crystal  symmetry  theory  formation energy [eV/atom]
C5H7N3OS2  P-1  r2SCAN+rVV10  -0.1